First-principles data

- wurtzite aluminium phosphide, (10-10) surface, 16.7 Å film: HSE06@PBE theoretical smallest direct gap 2.694 eV; vs experiment: bulk AlP (phase not stated): smallest direct gap 3.62 eV (77 K)
- MoSSe in Cm, sheet, 1 layer: MACE-MPA-0+D3(BJ) (machine-learned potential) cleavage energy 0.54 J/m2
- ruthenium metal (Ru) in Fm-3m, cubic, (311) surface, 4.6 Å film: PBE surface energy 2.88 J/m2
- InGaN2 in Pmc21, (010) surface, 17.5 Å film: PBEsol mean distance to the nearest neighbour 1.985 Å, distance between the film's outermost nuclei 15.42 Å, shortest distance between two atoms 1.932 Å
- Al2InO6Sc in R3, rhombohedral: PBEsol (remark: doubtful) hole mass (harmonic mean over directions) 1.705 m_e
- elemental silver (Ag), (001) surface, 10.1 Å film: PBEsol work function 4.32 eV; vs experiment: work function 4.64 eV (fcc, single crystal, (001) face)
- GaAlN2 in Pmn21, (100) surface, 9.5 Å film: PBE surface energy 1.93 J/m2
- 2H-GeSi, (11-20) surface, 7.8 Å film, hydrogen-capped: RPBE electron affinity 2.92 eV
- Ge3LaRh in I4mm, tetragonal, (100) surface, 4.4 Å film: PBEsol surface energy 1.17 J/m2
- AsNaSr in P-62m, hexagonal, (10-10) surface, 20.2 Å film: PBE0@PBE electron affinity 1.84 eV
- SnGeSi4O12 in C2: MACE-MPA-0+D3(BJ) (machine-learned potential) volume 13.6 Å³/atom
- InN2Sc in R-3m, rhombohedral, (11-20) surface, 9.8 Å film: MACE-MPA-0 (machine-learned potential) surface energy 1.57 J/m2
- SSb2Te2 in C2/m, monoclinic: PBE+D3(BJ) formation energy -0.18 eV/atom
- Cs2Au2Br3Cl3 in Fmm2, (110) surface, 16.1 Å film: PBE surface energy 0.07 J/m2
- AlIn3As4 in P-43m: PET-MAD-S 1.6 (machine-learned potential) shear modulus (Hill average) 28.26 GPa, Young's modulus (Hill average) 73.00 GPa, energy of mixing from InAs and AlAs in the F-43m structure 9.351 meV/atom, Poisson's ratio (Hill average) 0.292, Vickers hardness (empirical estimate) 4.267 GPa, longitudinal speed of sound in a polycrystal 4.309 km/s
- GaAl2P2As in Imm2: HSE06@PBE theoretical smallest direct gap 2.237 eV
- Hf4TiCN4 in Cm, neutral N vacancy (site 1 of 4), 30-atom cell, from the pure elements: PBE formation energy 2.72 eV
- Al2GeI2, As-for-Ge substitution in a sheet, 1 in 7: PBE density of states within about 0.4 eV of the Fermi level 0.224 states/eV per atom
- Ge2SSe3Sn2 in Pm, monoclinic, 2D sheet, 2 layers: PBE (remark: doubtful) ionization energy 4.71 eV
- NaCl-type tin monoselenide, (110) surface, 18.9 Å film: LAK (remark: doubtful: the k-mesh, or the interpolation on it, may be too coarse) work function 3.96 eV; vs experiment: SnSe (Pnma): work function 3.9 eV
- rock salt scandium mononitride, (001) surface, 13.6 Å film: PBE mean distance to the nearest neighbour 2.216 Å, distance between the film's outermost nuclei 11.20 Å, shortest distance between two atoms 2.184 Å
- rock salt tin arsenide, (001) surface, 8.6 Å film: PBE work function 4.12 eV
- cesium hexafluorobismuthate (CsBiF6) in R-3, rhombohedral, (11-20) surface, 12.0 Å film: PBE electron affinity 6.62 eV
- GaInMg3O6 in R3m, rhombohedral, P-for-O substitution (site 3 of 6), 1 in 18: PBE net spin moment of the cell 1 μB, largest spin moment on one atom 0.630 μB
- S4SnTi in C2/m, monoclinic, 2D sheet, 2 layers: PBE+D3(BJ) (remark: doubtful) density of states within about 0.2 eV of the Fermi level 0.129 states/eV per atom
- CoPtGeSi in Pmc21: PBEsol volume 13.8 Å³/atom
- NiCu, (001) film, about 8 Å thick ({311} on the underlying cubic axes): r2SCAN density of states within about 0.2 eV of the Fermi level 1.157 states/eV per atom
- VW3 in Cmmm, orthorhombic, (010) surface, 6.7 Å film: r2SCAN+SOC theoretical band gap 0.00 eV
- Al2GaPtRu2 in Cmmm, orthorhombic, (100) surface, 4.2 Å film: r2SCAN+rVV10+SOC (remark: doubtful: it includes the strain energy of another functional's geometry) surface energy 2.53 J/m2
- Cr3Si-type Nb3Pt, neutral Nb-on-Pt antisite defect, 32-atom cell, Pt-rich: PBEsol formation energy 2.00 eV
- orthorhombic cadmium diphosphide, (010) surface, 11.0 Å film: PBE electron affinity 3.92 eV
- Cs6OBrCl3 in R-3c: r2SCAN formation energy -1.94 eV/atom